At the r2SCAN level, Ti-on-In substitutional defect near the amorphous HfO2/amorphous In2O3 heterointerface (3.0 Å deep in a-In2O3, measured from interface 1) (remark: one site in one model; a metastable level in HSE06; the glass itself may hold the carrier; involves a charge at which the stack's own anions bond to each other) shows a transition level above valence band of amorphous In2O3 (+3/+2) of 0.88 eV.